Simulation summary

At the PET-MAD-S 1.6 (machine-learned potential) level, Zr3ScIn2Al2 in I4mm shows a v_t (polycrystal) of 2.867 km/s and a θ_D^el of 346.3 K.
At the PBEsol level, TiTaSi2 in P2/m shows a v_t (polycrystal) of 2.293 km/s and a θ_D^el of 312.3 K.
According to PBEsol, CsSnF2Br in Cm has a v_t (polycrystal) of 0.986 km/s and a θ_D^el of 106.2 K.
According to PBEsol, MgWO4 in Cmcm has a v_t (polycrystal) of 2.691 km/s and a θ_D^el of 374.9 K.